ordered Mg₀.₂₅Zn₀.₇₅O [Pm] (+0.75% equibiaxial strain in (010)) was studied in DFT (r2SCAN), where its longest Mg–X distance (X = first-shell neighbor) equals 1.974 Å and its out-of-plane strain ε_⊥ for the (010) orientation equals -0.653 %.
Within DFT-PBE, Mg5ZnO6 [C2/m] (-2% biaxial strain in the (001) plane) is found to have a longest Mg–X distance (X = first-shell neighbor) of 2.121 Å and an out-of-plane strain ε_⊥ for the (001) orientation of 1.005 %.
Within DFT (r2SCAN), CdHg₃MgTe₆Zn [P1] (ε_[010] = +3.6%, uniaxial) is found to have a longest Mg–X distance (X = first-shell neighbor) of 2.808 Å and an avg. transverse strain ε_T of -1.138 %.
Cd₂Mg₂Se₃Te [Cm] (+1.2% equibiaxial strain in (001)) was studied in DFT-PBE, where its longest Mg–X distance (X = first-shell neighbor) equals 2.818 Å and its out-of-plane strain ε_⊥ for the (001) orientation equals -1.454 %.
ordered Mg₀.₇₅Zn₀.₂₅O [Imm2] (ε_[100] = +1%, uniaxial) was studied in DFT-PBE, where its longest Mg–X distance (X = first-shell neighbor) equals 2.150 Å and its avg. transverse strain ε_T equals -0.387 %.
Within DFT-PBE, MgPb₂S₂Se [Immm] (-1.2% equibiaxial strain in (001)) is found to have a longest Mg–X distance (X = first-shell neighbor) of 2.909 Å and an out-of-plane strain ε_⊥ for the (001) orientation of 0.865 %.
Within DFT (r2SCAN), alpha-MgO₄S (-1% equibiaxial strain in (001)) is found to have a longest Mg–X distance (X = first-shell neighbor) of 2.125 Å and an out-of-plane strain ε_⊥ for the (001) orientation of 0.766 %.
CaCdMg₂Se₄ [Cm] (+2% equibiaxial strain in (001)) was studied in DFT (r2SCAN), where its longest Mg–X distance (X = first-shell neighbor) equals 2.664 Å and its out-of-plane strain ε_⊥ for the (001) orientation equals -2.538 %.
ordered Mg₀.₈₇₅Zn₀.₁₂₅O [P2/m] (under 1.5 GPa) was studied in DFT-PBE, where its longest Mg–X distance (X = first-shell neighbor) equals 2.129 Å and its volumetric strain equals -0.952 %.
Within DFT-PBE, MgO₇Zn₆ [Imm2] (+1% equibiaxial strain in (001)) is found to have a longest Mg–X distance (X = first-shell neighbor) of 1.992 Å and an out-of-plane strain ε_⊥ for the (001) orientation of -1.515 %.
orthorhombic MgN₂Si [Pna2₁] was studied in DFT-PBE, where its longest Mg–X distance (X = first-shell neighbor) equals 2.135 Å.
ordered Mg₀.₂Zn₀.₈O [Cm] (-0.5% equibiaxial strain in (100)) was studied in DFT (r2SCAN), where its longest Mg–X distance (X = first-shell neighbor) equals 1.960 Å and its out-of-plane strain ε_⊥ for the (100) orientation equals 0.559 %.